Computed values

When the reaction Ru(cod)(CO)3* → Ru(cyclo[CCH2CH2CHCHCH2CH2CH])(CO)3* + H* on Ru(0001) (cod: 1,5-cyclooctadiene) is calculated with harmonic transition-state theory on rev-vdW-DF2 (remark: this method missed its lab check on barriers; a ligand is bound by another atom than usual), the log10 k$_{f}$(200 °C) in s⁻¹ is 10.6, the log10 k$_{f}$(300 °C) in s⁻¹ is 11.0, the log10 k$_{f}$(400 °C) in s⁻¹ is 11.3 and the log10 k$_{b}$ (s⁻¹ per site, unit coverages) at 300 °C is 4.5.